DFT results

crystal, space group, functional, result
Sn2GeSe3, "P-3m1, #164", DFT (PBE), crystal density 5.822 g cm⁻³; average nearest-neighbor distance 2.941 angstrom; lattice constant a 4.185 angstrom; cell length c 10.29 angstrom; average distance from the Se site to its 6 nearest neighbors 2.964 angstrom
Ca5OTe4, "I4/mmm, #139", DFT (PBEsol), crystal density 4.258 g cm⁻³; average nearest-neighbor distance 2.783 angstrom; lattice constant a 4.354 angstrom; cell length c 29.90 angstrom; average distance from the Te site to its 6 nearest neighbors 3.135 angstrom